First-principles data

tetragonal YPdHgGe2 (space group No. 119), with the lattice vectors of YPdZnGe2 by DFT (PBEsol) → frequency of the lowest Γ-point optical mode (negative values denote imaginary frequencies) 67.06 cm^-1
tetragonal MoCu3Zn2 (space group No. 123) by PET-OMat-S (machine-learned potential) → elastic stiffness constant C44 86.26 GPa, ν (Hill average) 0.352, polycrystalline longitudinal sound velocity 4.706 km s⁻¹, transverse sound velocity v_t of the polycrystalline aggregate 2.247 km s⁻¹, Θ_D (elastic) 318.6 K
cubic Cs2NaZnF6 (space group No. 225) by DFT (r2SCAN) → frequency of the lowest Γ-point optical mode (negative values denote imaginary frequencies) 80.95 cm^-1
hexagonal Y2LaSi6 (space group No. 191) by PET-OMat-S (machine-learned potential) → Voigt–Reuss–Hill shear modulus 24.06 GPa, isotropic Young's modulus in the Voigt–Reuss–Hill (VRH) scheme 65.34 GPa, elastic stiffness constant C11 106.0 GPa, elastic stiffness constant C12 88.14 GPa, elastic stiffness constant C13 49.49 GPa, elastic stiffness constant C33 108.7 GPa
monoclinic In4AlBi3Sb2 (space group No. 5) by SevenNet-0 (machine-learned potential) → incompressibility 33 GPa
tetragonal Ti2Pt2GaSb (space group No. 122) by DFT (LDA) → ΔE_f -0.81 eV per atom
monoclinic BaW2O6 (space group No. 12) by HISS+SOC (remark: without LO-TO splitting) → highest-frequency Γ mode without LO–TO splitting 814 cm^-1
cubic ZrTaHf2 (space group No. 225) by DFT (PBEsol) → frequency of the lowest Γ-point optical mode (negative values denote imaginary frequencies) -34.78 cm^-1
cubic MgCd2Nd (space group No. 225) by HSE12 → V/N 26.1 Å^3/atom
Cd3S2Se (space group Imm2) by DFT (LDA) → ΔE_f -0.62 eV per atom
orthorhombic MgTi2O5 (space group No. 59) by GW (G0W0 from HSE06) → calculated lowest direct band-gap energy E_dir 6.004 eV [observed: MgTi2O5 (pseudobrookite, Cmcm): band gap = 3.4 eV]
tetragonal MgZr2Rh (space group No. 99) by PET-OMAD-S (machine-learned potential) (remark: without LO-TO splitting) → highest-frequency Γ mode without LO–TO splitting 280 cm^-1